orthorhombic Ba2 Cd1 Sr1 Te4 (Imma), Imma order with 46% unlike pairs
functional: DFT-r2SCAN
V/N: 38 Å³/atom

CoAgPtNiAl$_{4}$ (#47)
functional: PET-OMat-S (machine-learned potential)
V/N: 14 Å³/atom

intermetallic SrAu$_{4}$In$_{2}$ (#139)
functional: N12
V/N: 21 Å³/atom

lanthanum palladium oxide La$_{4}$PdO$_{8}$ (#65)
functional: DFT-r2SCAN
V/N: 14 Å³/atom